{"formula": "V_O + H near the interface of a-SiO₂ on a-InGaZnO₄ (model 2)", "case": "depth in a-SiO₂ = 0.4 Å, relative to interface 1", "xc": "HISS", "remark": "one site in one model; includes a wider rearrangement of the stack; not checked against measurements", "detachment energy of hydrogen as a free atom, with the charge state staying at +1 [eV]": 4.02, "detachment energy of hydrogen as a free atom, with the charge state staying at 0 [eV]": 0.89, "H binding energy with EF at the conduction band edge of a-InGaZnO₄ (free-atom reference, positive = bound) [eV]": 2.43}